formula  space group  case  functional  remark  result
gas-phase dissociative electron attachment e⁻ + Ni(CO)(CNMe) → Ni(CO) + CNMe⁻ (as loosely held pieces)  -  CNMe: methyl isocyanide  B2GP-PLYP-D3(BJ)//ωB97X-D3(BJ)  not checked against measurements  thermochemical reaction threshold ΔE(0 K) 2.45 eV
dissociation step *MoO₂(C₂H₄)F → *MoO₂F + *C₂H₄ on the (110) facet of Mo  -  -  r2SCAN+rVV10//rev-vdW-DF2  this method puts whole depositions too far uphill  ΔrE for separately adsorbed species -0.20 eV
two H atoms trapped in an O vacancy in low-density amorphous InGaZnO₄ (ρ = 4.75 g/cm³)  -  mean over sites  HISS + transition-state theory with r2SCAN prefactors  a learned potential made the glass; not checked against measurements; a larger cell would probably lower r2SCAN's barrier at some sites  log10 of the lowest-barrier reaction rate (per second) from two H on metals to one H on metal and a hydroxyl at 100 °C in charge state 0 -7.6; log10 of the lowest-barrier reaction rate (per second) from two H on metals to one H on metal and a hydroxyl at 250 °C in charge state 0 -1.7; log10 of the lowest-barrier reaction rate (per second) from two H on metals to one H on metal and a hydroxyl at 400 °C in charge state 0 1.7
isolated system of one neutral silver atom and one neutral mercury atom  -  lowest electronic state found, head-on collision, by centre-of-mass energy  scalar-relativistic r2SCAN  not checked against measurements  distance of closest approach at 1000 eV 0.755 angstrom; distance of closest approach at 3000 eV 0.555 angstrom
cassiterite (SnO₂)  -  platinum substituting for tin (Pt_Sn), neutral, 1e20 defects/cm³  PBEsol (partly with r2SCAN force constants) + T-matrix and Boltzmann transport  the same calculation in r2SCAN missed its lab check  lattice thermal conductivity perpendicular to the c axis at room temperature 29.4 W/m·K; c-axis lattice thermal conductivity κL at room temperature 43.2 W/m·K
Ruddlesden-Popper Ca₃Ti₂O₇  -  -  DFT-PBEsol  the same calculation in r2SCAN+rVV10 missed its lab check; the cell is polar, so this may be a frozen ferroelectric's response  εs (at 0 K) 69
orthorhombic RhSi  #62  free-standing [010] nanowire (d = 0.47 nm), 4 atoms per repeat, as Rh2Si2  PBEsol on rescaled r2SCAN geometries  not checked against measurements  excess energy with respect to bulk at 0 K 1.624 eV atom⁻¹; energy relative to bulk, normalised to the nominal surface area (T = 0 K) 2.28 J/m²
cyclo[C(O)CCCHCHCHCHCH]* → CCCHCHCHCHCHCO* on Cu(111)  -  -  optB88-vdW//rev-vdW-DF2  not checked against measurements  ΔrE for separately adsorbed species 0.23 eV
enol tautomer of acetylacetone adsorbed on bare Al(111)  -  coverage 0.91 per nm², intact  r2SCAN+rVV10  -  change in work function on adsorption (ΔΦ) -0.45 eV
amorphous HfO₂ film surface with an areal OH density of 6.7/nm²  -  reaction O-H* + HfCl4 → O-HfCl3* + HCl at a full inhibitor layer of (dimethylamino)trimethylsilane (bound by SiMe3(NMe2) + H* → SiC3H9* + C2H7N; 2.5 per nm²), 1.19 nm² cell, gas at 10 Pa  transition-state theory on rev-vdW-DF2//r2SCAN+rVV10  not checked against measurements; one patch of a glass that a learned potential made; with estimated vibrations  Ea(from adsorbed state, 250 °C) in the Arrhenius rate law 0.86 eV; log10(k/s⁻¹) from the adsorbed state at 250 °C 4.8; lg(k_rev/s⁻¹), T = 250 °C 8.6; log10 of the reactive sticking coefficient at 250 °C -6.5
α-cristobalite SiO2(101) with 2.4 OSiMe3 and 2.4 OH per nm²  -  C atom (in C3H9Si; bonded to 3 H and Si; one of 3 alike) of the adsorbed product of the step O-H* + SiMe3(NMe2) → O-SiMe3* + HNMe2, coverage 0.61 per nm²  HSE06 ΔSCF on r2SCAN+rVV10 geometries  its lab check passed, but had no case like this; one of several forms of this termination; the product may have lower forms  C 1s XPS binding energy referred to the vacuum level of the surface before adsorption and calibrated to a single measured peak 288.84 eV
orthorhombic ScSi  #63  vacancy-mediated Si self-diffusion jump, 3.67 Å jump with fractional vector 0, 0, -1  DFT-PBEsol  not checked against measurements; not relaxed in its magnetic state  forward hop barrier 3.48 eV
H2O adsorbed on GaN(0001), with H on three in four of the top Ga atoms  -  coverage 0.95 per nm², intact  r2SCAN+rVV10  the slab has an unscreened polarization field  d_min(O_ads-Ga_surf) 2.04 angstrom; largest change in O–H bond distance upon adsorption 0.015 angstrom
reactant complex of the gas-phase abstraction Ni(dmap)2 + OH → Ni(CH3N(CH3)CHCH(CH3)O)(dmap) + H2O  -  doublet; dmap: 1-dimethylamino-2-propoxide  ωB97X-D3(BJ)  -  entropy change from the isolated reactants at 298 K and 1 bar -147.9 J/(mol K); bond length d_Ni–O of the additional bond between the two reacting species 1.95 angstrom; Mayer bond index of the additional Ni–O bond joining the two reactants 0.78; Σq_Hirshfeld (atoms of reactant 1) 0.31 e; net spin population on the first reactant fragment 0.76
initially bare Si(100), with buckled dimers (p(2×2)), after adsorbing 3.4 HBr per nm²  -  removal of one surface atom as SiBr2(g), 1.18 nm² cell  r2SCAN+rVV10  not checked against measurements; an upper bound  ΔE_removal at the most favorable site found, with any ligands drawn from the surface 6.11 eV
isolated system of one neutral lithium atom and one neutral indium atom  -  lowest electronic state found, relative to the separate atoms  scalar-relativistic LDA  not checked against measurements  interatomic potential energy U(r) at r = 0.35 Å 860.5 eV; interatomic potential energy U(r) at r = 0.4 Å 607.4 eV; interatomic potential energy U(r) at r = 0.45 Å 442.0 eV; interatomic potential energy U(r) at r = 0.5 Å 331.0 eV; interatomic potential energy U(r) at r = 0.6 Å 197.9 eV; interatomic potential energy U(r) at r = 0.7 Å 123.2 eV
gas-phase reaction Si(CH3)3(OCH3) + HOSiH2OSiH2OH → Si(CH3)3(OSiH2OSiH2OH) + CH3OH  -  second reactant: a molecular model of a pair of neighbouring silanols; surface modeled: silica  ωB97M-V//ωB97X-D3(BJ)  -  Eckart-barrier tunneling enhancement factor at the highest saddle point at 100 °C 1.1; Eckart-barrier tunneling enhancement factor at the highest saddle point at 200 °C 1; Eckart-barrier tunneling enhancement factor at the highest saddle point at 300 °C 1; Eckart-barrier tunneling enhancement factor at the highest saddle point at 400 °C 1
anatase TiO₂  -  antimony substituting for titanium (Sb_Ti), charge +1, atom: Ti with 6 O at 1.91 to 2.01 Å, 3.8 Å from the defect  DFT (r2SCAN)  -  net Bader charge on Ti in the ground state 2.33 e
conversion of surface-bound cyclo[CCHCH(O)CHCHCH] to cyclo[CCH(O)CHCCHCH] by O adatoms, with OH* as co-product, on W(110)  -  -  optB88-vdW//rev-vdW-DF2  the same calculation in rev-vdW-DF2 missed its lab check  energy barrier measured from the isolated adsorbed reactants 2.09 eV
adsorbed RhI on Rh(111)  -  -  rev-vdW-DF2  -  sum of net atomic Bader charges over the adsorbate 0.03 e; adsorption-induced work function change at a coverage of one adsorbate per 1.01 nm² -0.61 eV; maximum harmonic vibrational wavenumber of the adsorbate 176 cm⁻¹
H-terminated InN(0001)  -  reaction GaCH3(g) + H* → GaH(CH3)* (insertion in a surface bond) at a surface In atom, H on three top atoms in four, 1.30 nm² cell  r2SCAN+rVV10  not checked against measurements  ΔE_ads before reaction (negative if bound) -2.60 eV; E(product) − E(separated reactants) -2.08 eV
oxygen monovacancy in the near-interface region of nitrogen-incorporated SiO₂ on the 4H-SiC polar faces  -  0.6 Å into the amorphous SiO2 from interface 2, the C face, (000-1), of 4H-SiC against nitrided SiO2, at a site bonded to 1 C + 1 Si  DFT (r2SCAN)  one site in one model; shallow levels aren't counted  energetically favoured defect charge q throughout the energy gap of 4H-SiC 0.00 e
the reaction Al(C2H5)2F* → Al(C2H5)F* + C2H5* on RuAl(100)  -  -  non-spin-polarized r2SCAN+rVV10//rev-vdW-DF2 in VASP  the same calculation in rev-vdW-DF2 missed its lab check; these minima needn't be the lowest  Ea (forward, from the last local minimum before the TS) 1.167 eV; intrinsic reverse barrier from the local minimum adjoining the transition state on the product side 0.059 eV
AlN(101̄0) with one NH₂ on each surface Al atom and one H on each surface N atom  -  C atom (in CH3Al; bonded to 3 H and Al) of the adsorbed product of the step N-H* + N-AlMe2* → (N)2AlMe* + CH4 (earlier: AlMe3 monomer binds at N-H and loses Me as CH4), coverage 1.08 per nm²  r2SCAN ΔSCF on r2SCAN+rVV10 geometries  not checked against measurements; the product may have lower forms  C 1s BE shift from the vapor-phase AlMe3 value for C with bonds to 3 H and Al -1.51 eV; initial-state component of the C 1s chemical shift with respect to C with one Al and 3 H neighbours in trimethylaluminium vapour -0.37 eV; final-state (screening) part of the C 1s shift (relative to C bonded to 3 H and Al in gaseous AlMe3) -1.14 eV
gas-phase reaction Cu(iPrCp) → Cu + iPrCp  -  -  a collision-limit estimate on ωB97M(2)//PBE0-D3(BJ)  not checked against measurements  log10 of an upper bound on the high-pressure rate constant in s⁻¹ at 200 °C -9.7; log10 of an upper bound on the high-pressure rate constant in s⁻¹ at 300 °C -5.0; log10 of an upper bound on the high-pressure rate constant in s⁻¹ at 400 °C -1.8
homogeneous gas reaction MoO₂I₂ + CH₃ → MoO₂I + CH₃I (abstraction route)  -  -  PBE0-D3(BJ)//ωB97X-D3(BJ)  the same calculation in ωB97M-V missed its lab check on transition metals' reaction enthalpies  ΔH_rxn at 298 K 48.3 kJ mol⁻¹
isolated system of one neutral chlorine atom and one neutral argon atom  -  lowest electronic state found, relative to the separate atoms  scalar-relativistic CCSD(T)  not checked against measurements  interatomic potential energy U(r) at r = 0.5 Å 742.7 eV; interatomic potential energy U(r) at r = 0.6 Å 455.6 eV; interatomic potential energy U(r) at r = 0.7 Å 301.6 eV; interatomic potential energy U(r) at r = 0.8 Å 204.0 eV; interatomic potential energy U(r) at r = 0.9 Å 133.9 eV; interatomic potential energy U(r) at r = 1 Å 86.69 eV
substrate-free film with 6 layers of cations cut parallel to (100) from a theta-phase Al₂O₃ crystal (C2/m)  -  indexed on a 11.8 × 2.9 × 5.6 Å cell, in-plane lattice relaxed, with areas as cut, bare  r2SCAN+rVV10  the same calculation in HSE06 missed its lab check; the k-mesh can miss a band edge  ionization energy from the bulk VBM averaged over both surfaces 7.04 eV
aqueous [PbCl4]²⁻  -  seesaw, singlet  B3LYP-D4/C-PCM with 12 explicit outer waters  a species may have a lower form  average lead–chlorine bond length 2.878 angstrom; number of hydrogen bonds donated to outer-sphere water molecules 0.00; number of hydrogen bonds accepted from outer-sphere water molecules 10
Heusler Cu2TiIn  Fm-3m  r2SCAN structure  DFT-PBEsol  -  ballistic-limit conductance per cross-sectional area, current crossing the (001) plane 0.566 ×10¹⁵ S/m²; ballistic-limit conductance per cross-sectional area, current crossing the (110) plane 0.601 ×10¹⁵ S/m²; ballistic-limit conductance per cross-sectional area, current crossing the (111) plane 0.640 ×10¹⁵ S/m²
gaseous Sn(OiPr)2  -  -  PBE0-D3(BJ)  -  dipole moment μ 1.75 D; highest occupied molecular orbital (HOMO) energy -7.19 eV; computed ε_LUMO − ε_HOMO 5.26 eV; ZPE correction to the electronic energy 512.3 kJ mol⁻¹; standard entropy S° at 298 K 477 J/(mol K); wavenumber of the strongest IR-active mode in the harmonic approximation 1151 cm⁻¹
gaseous Ir(hfac)(CO)⁻  -  doublet, anion of: carbonyl(hexafluoroacetylacetonato)iridium  ωB97X-D3(BJ)  -  zero-point energy 2.040 eV